We ran r2SCAN+rVV10 on Mn₂GeBr₆ [#162] and found that its E_f is -1.2 eV atom⁻¹.
We ran HSE06 hybrid DFT on Hg₂PbBi₅ intermetallic [#8] (remark: doubtful: it includes the strain energy of another functional's geometry) and found that its E_f is 0.1 eV atom⁻¹.
We ran MS-B86bl on PdNi4Ag [F-43m] (remark: doubtful: it includes the strain energy of another functional's geometry) and found that its E_f is 0.1 eV atom⁻¹.
We ran r2SCAN meta-GGA on In₂GaBAs₄ [#121] and found that its E_f is -0.2 eV atom⁻¹.
We ran r2SCAN meta-GGA on In7GaN5As3 [P3m1] and found that its E_f is -0.1 eV atom⁻¹.
When V₂MoS₄Se₂ [#156] is calculated with WC (remark: doubtful: it includes the strain energy of another functional's geometry), the E_f is -0.9 eV atom⁻¹.
We ran GGA-PBEsol on Sn₃Mg₂SeTe₄ [#160] and found that its E_f is -0.5 eV atom⁻¹.
When Y₃Pd₂Al intermetallic [#123] is calculated with SevenNet-0 (machine-learned potential), the E_f is -0.7 eV atom⁻¹.
When SrAu2Al2 [P4/nmm] is calculated with r2SCAN+SOC, the E_f is -0.7 eV atom⁻¹.
When SnGe5SeTe5 [Cm] is calculated with r2SCAN meta-GGA, the E_f is -0.1 eV atom⁻¹.
When Mg₄LaIn₃ intermetallic [#123] is calculated with HSE06 hybrid DFT, the E_f is -0.3 eV atom⁻¹.
When wurtzite-derived ZnSiN₂ is calculated with TM (remark: doubtful: it includes the strain energy of another functional's geometry), the E_f is -0.9 eV atom⁻¹.
When Pt3Fe2Co [Pmm2] is calculated with TM (remark: doubtful: it includes the strain energy of another functional's geometry), the E_f is -0.1 eV atom⁻¹.
We ran HSE06 hybrid DFT on NbRuN [P4/nmm] and found that its E_f is -0.7 eV atom⁻¹.
We ran GGA-PBEsol on lead tin selenide (PbSn₅Se₆) [#12] and found that its E_f is -0.5 eV atom⁻¹.
We ran PET-OMat-S (machine-learned potential) on La₄Pt₃Zn intermetallic [#25] and found that its E_f is -1.0 eV atom⁻¹.
When WTi₂S₂Te₄ [#156] is calculated with r2SCAN meta-GGA (remark: doubtful: it includes the strain energy of another functional's geometry), the E_f is -0.6 eV atom⁻¹.
When magnesium rhodium cobalt carbide (MgRh₂CoC) [#123] is calculated with rev-vdW-DF2, the E_f is -0.2 eV atom⁻¹.
We ran GGA-PBEsol on Fe₅PdNi₆ intermetallic [#65] and found that its E_f is 0.0 eV atom⁻¹.
When TaNi₆Ga intermetallic [#123] is calculated with LAK (remark: doubtful: it includes the strain energy of another functional's geometry), the E_f is -0.2 eV atom⁻¹.
When RbAu2PSe4 [I222] is calculated with r2SCAN meta-GGA, the E_f is -0.4 eV atom⁻¹.
When YCuPb intermetallic [#194] is calculated with GGA-PBEsol, the E_f is -0.4 eV atom⁻¹.
When InGaAl₄Bi₄P₂ [#8] is calculated with r2SCAN+D3(BJ), the E_f is -0.1 eV atom⁻¹.
When ZrPt5Cu2 [I4/mmm] is calculated with SevenNet-l3i5 (machine-learned potential), the E_f is -0.6 eV atom⁻¹.